Simulation summary

At the transition-state theory on r2SCAN+rVV10 level, MoOCl4 adsorbed on aminated monoclinic HfO2(001), with 3.8 bridging NH2 and 3.8 bridging OH per nm² (1.06 nm² cell, gas at 10 Pa) (remark: not checked against measurements; the slab has a lower form) shows a log10 of the equilibrium fractional coverage by the intact molecule, ignoring reactions (250 °C) of -2.2.